Simulation summary

| Formula | Space group | Case | Method | Isotropic average of the lattice thermal conductivity κ$_l$ at 300 K from MLP-based BTE calculations [W m-1 K-1] | MLIP-BTE lattice thermal conductivity κ$_L$ in the best-conducting direction at 300 K [W m-1 K-1] | Smallest eigenvalue of κ$_{lat}$ (ML potential, phonon BTE, T = 300 K) [W m-1 K-1] | Anisotropy factor κ$_{lat}$(max)/κ$_{lat}$(min) at T = 300 K from the BTE with MLIP force constants | Average isotopically pure lattice thermal conductivity at 300 K (BTE, machine-learning potential) [W m-1 K-1] | Average fractional linewidth Γ/ω at T = 300 K from the phonon BTE with an ML potential [%] |
|---|---|---|---|---|---|---|---|---|---|
| Mg5Zn3Se16 | R-3 | temperature: 300 | Boltzmann equation in PET-MAD, on a structure that the potential relaxed and DFT didn't | 1.76 | 1.91 | 1.68 | 1.14 | 1.78 | 2.11 |